Calculated properties

At the ωB97M-V//r2SCAN+rVV10 level, the reaction Ru(C6H6)(chd·H)* + H2 → RuH(C6H6)(chd·H)* + H* (with that H on an atom that held the fragment) on product state of O-H* + Ru(C6H6)(chd) → O-Ru(C6H6)(chd·H)* on a-HfO2 at 6.7 OH nm⁻² (1.19 nm² surface unit cell) (remark: not checked against measurements; one patch of a glass that a learned potential made) shows a reaction energy (from the separated reactants to the adsorbed products) of 0.52 eV.
At the r2SCAN+rVV10 level, the reaction C4H11O3Si* + H2 → Si(nBu)(OH)3 + H* at a full inhibitor layer of butyltrihydroxysilane (bound by Si(nBu)(OH)3 → SiC4H11O3* + ½ H2; 5.4 per nm²) on bare (111) face of copper (1.48 nm² surface unit cell) (remark: this method missed its lab check on layers' densities and losses; other bonds change too; the reference surface relaxed to a lower form) shows a reaction energy (from the separated reactants to the separated products) of 1.93 eV and a desorption energy of the gaseous product of 1.50 eV.
According to rev-vdW-DF2//r2SCAN+rVV10, the reaction Ru(EtCp)(NC4H4) → C11H12NRu* + H* (by C-H scission, with the H going to the surface's N; Ru(EtCp)(NC4H4) = (ethylcyclopentadienyl)(pyrrolyl)ruthenium) on bare (100) face of TiN (1.16 nm² surface unit cell) (remark: not checked against measurements) has a reaction energy (from the separated reactants to the adsorbed products) of -0.58 eV.
According to r2SCAN+rVV10, the reaction F* + Hf(MeCp)2Me(OMe) → OMe* + Hf(MeCp)2MeF (Hf(MeCp)2Me(OMe) = methoxo(methyl)bis(methylcyclopentadienyl)hafnium) on a-SiO2 (F coverage: 4.1 nm⁻²) (1.45 nm² surface unit cell) (remark: not checked against measurements; one patch of a glass that a learned potential made; the slab has a lower form) has a reaction energy (from the separated reactants to the adsorbed products) of -0.91 eV, a reaction energy (from the separated reactants to the separated products) of -0.24 eV and a desorption energy of the gaseous product of 0.67 eV.